Computed values

DD-PBE0 on HSE06 geometries predicts that the V_Si–F_i center in Si (charge 0, spin 1/2, about Cs symmetry, nucleus: Si with 4 Si at 2.35 to 2.36 Å, 3.74 Å from the atom with the most spin, mean of 2 alike) (remark: the isotropic part lacks core polarization) has an isotropic hyperfine constant a(²⁹Si) of -30.2 MHz and an anisotropic ²⁹Si hyperfine constant b (A∥ = a + 2b) of -3.68 MHz. HSE06 predicts that interstitial Fe in zinc-blende SiGe [F-43m] (an ordered alloy, charge +1, spin 3/2, about C3v symmetry, nucleus: Si with 4 Ge at 2.40 Å, 4.58 Å from the atom with the most spin, mean of 6 alike) (remark: the isotropic part lacks core polarization) has an isotropic hyperfine constant a(²⁹Si) of -1.64 MHz and an anisotropic ²⁹Si hyperfine constant b (A∥ = a + 2b) of -0.28 MHz. HSE06 predicts that Cu_Si in alpha-quartz SiO2 (charge -2, spin 1/2, about C2 symmetry, nucleus: Si with 4 O at 1.55 to 1.65 Å, 3.12 Å from the atom with the most spin, mean of 2 alike) (remark: the isotropic part lacks core polarization) has an isotropic hyperfine constant a(²⁹Si) of 1.82 MHz and an anisotropic ²⁹Si hyperfine constant b (A∥ = a + 2b) of 0.56 MHz. HSE06 predicts that the C_N–V_O center in Si2N2O [Cmc2_1, orthorhombic] (charge +2, spin 1/2, about C1 symmetry, nucleus: Si with 1 O at 1.62 Å, 2 N at 1.71 to 1.75 Å and 1 C at 1.80 Å, 1.8 Å from the atom with the most spin) (remark: the isotropic part lacks core polarization) has an isotropic hyperfine constant a(²⁹Si) of 38.6 MHz and an anisotropic ²⁹Si hyperfine constant b (A∥ = a + 2b) of -1.21 MHz.